[r2SCAN] Ba₃O₅Ti [I4/mcm, #140]: heat of formation = -3.18 eV per atom
[MACE-MPA-0 (machine-learned potential)] CsKNb₂O₆ [P4/mmm, #123]: heat of formation = -2.46 eV per atom